| Compound | Space group | System | Functional | Remark | Result |
|---|---|---|---|---|---|
| Cs$_2$Au$_2$TiS$_4$ | C222, no. 21 | - | TASK | - | CBM effective mass 0.74 m0 |
| SnGe | P6$_3$mc, no. 186 | - | PET-OMAD-S (machine-learned potential) | - | V/N 28.5 Å3/atom |
| strontium trisulfide (SrS$_3$) | P$\bar{4}$2$_1$m, no. 113 | - | DFT (r2SCAN) | - | CBM effective mass 0.65 m0 |
| MgPtCuTl | F-43m | - | DFT (r2SCAN) | - | D(E) averaged from about 0.2 eV below to about 0.2 eV above E$_F$ 0.292 states/eV per atom; average v$_F$ 11.42 10⁵ m/s |
| Fr$_2$NbSeCl$_5$ | I4mm, no. 107 | -1.5% uniaxial deformation along [001] | DFT (PBEsol) | without LO-TO splitting | highest optical phonon frequency at Γ 336 cm-1 |
| Ti$_4$CuAl$_5$ | P$\bar{6}$m2, no. 187 | - | MS-PBEl | - | D(E) averaged from about 0.2 eV below to about 0.2 eV above E$_F$ 0.907 states/eV per atom |
| SiTeS | Ima2, no. 46 | - | r2SCAN+D3(BJ) | - | hole conductivity effective mass (directional harmonic mean) 0.991 m0; highest phonon frequency at q = 0 for the cell used in the calculation 558.8 cm-1 |
| zinc diphosphide (ZnP$_2$) | I4$_1$22, no. 98 | - | DFT (PBEsol) | without LO-TO splitting | highest optical phonon frequency at Γ 466 cm-1 |
| LiSbF6 | Fm-3m | - | mTASK | - | theoretical E$_{gap}$ 7.80 eV |
| LaPtIn$_3$ | I4mm, no. 107 | - | DFT (r2SCAN) | - | lowest zone-center optical phonon frequency (negative if imaginary) 29.81 cm-1 |
| monoclinic Zn3CdSSeTe2 | Cm, #8 | - | Stillinger-Weber (force field) | - | V/N 26.1 Å3/atom |
| Cu$_2$InAlS$_4$ | I$\bar{4}$2m, no. 121 | - | PBE0 | - | theoretical minimum direct band gap 2.492 eV |